| crystal | symmetry | case | functional | remark | average relaxation-induced bond strain with respect to the ideal as-cut geometry [%] | max. NW cross-sectional width (nucleus to nucleus) [Å] |
|---|---|---|---|---|---|---|
| rhenium (Re) | P63/mmc | unsupported nanowire of diameter 0.74 nm with its axis along [0001], made, 13 atoms per unit cell | r2SCAN | magnetic here, unlike the bulk, perhaps spuriously | -3.2 | 5.4 |
| diplatinum silicide (Pt2Si) | I4/mmm | unsupported nanowire of diameter 0.45 nm with its axis along [100], made, Pt2Si2 per period, 4 atoms in total | r2SCAN | - | -4.6 | 3.3 |
| purple gold (AuAl2) | Fm-3m | unsupported nanowire of diameter 0.77 nm with its axis along [110], made, Al7Au4 per period, 11 atoms in total | r2SCAN | - | -1.8 | 6.9 |